DFT results

YSn2 (Cmcm)
functional: PBEsol+SOC
resistivity temperature coefficient α at 300 K: 0.35 % per K
ρ(77 K): 4.0 μΩ cm
resistivity of a 8 nm nanowire along the most favorable of the three axes at 300 K: 30 μΩ cm
current-weighted electron mean free path at 300 K: 8.0 nm
Drude relaxation time at 300 K: 9.8 fs
electronic thermal conductivity κe at 300 K estimated using the Wiedemann-Franz law: 36 W/mK

NiSiTe (Pca2_1)
functional: HSE06+SOC
intrinsic c-axis thermopower at 300 K: 30 uV/K
intrinsic c-axis thermopower at 600 K: 52 uV/K
intrinsic c-axis thermopower at 900 K: 58 uV/K

La4N2Te2Se (C2/m)
functional: r2SCAN+rVV10
frequency of the highest phonon mode: 568 cm-1
maximum longitudinal phonon frequency at the Gamma point: 568 cm-1
mean vibrational frequency: 177 cm-1
Debye temperature ΘD based on the mean phonon frequency ⟨ω⟩: 340 K
widest phononic band gap: 100 cm-1
E_ZPE: 32.9 meV/atom

CaPdSeO6 (P312), T = 600 K
functional: r²SCAN
cubic anharmonic force as a percentage of the harmonic force at classical thermal displacements: 18
four-phonon percentage of the total scattering rate of heat-carrying phonons: 8
percentage contribution of tunneling to thermal conductivity: 4

Mg2TiSnO6 (R3)
functional: r²SCAN
remark: signs depend on the cell's orientation
piezoelectric charge constant (d11): -1.4 pC/N
piezoelectric charge constant (d14): 0.7 pC/N
piezoelectric charge constant (d15): 9.2 pC/N
piezoelectric charge constant (d22): 3.0 pC/N
piezoelectric charge constant (d31): -0.5 pC/N
piezoelectric charge constant (d33): 2.3 pC/N

brannerite-type manganese metavanadate, T = 600 K
functional: r2SCAN+U
median group velocity vg of the heat carriers in the direction of maximum thermal conductivity: 3.0 km/s
median heat-carrier lifetime in the most thermally conductive direction: 0.36 ps

KBiS2 (R-3m)
functional: r2SCAN+rVV10
nearest-neighbour Bi–S distance: 2.85 Å
nearest-neighbour K–S distance: 3.16 Å

kesterite Ag2ZnGeS4 (I-4), T = 300 K
functional: r²SCAN
a-axis κph within one 100 nm crystallite: 0.68 W/mK
single-grain lattice thermal conductivity κl (b axis, 100 nm grain): 0.68 W/mK
lattice thermal conductivity κL of an individual 100 nm crystallite along the c axis: 0.56 W/mK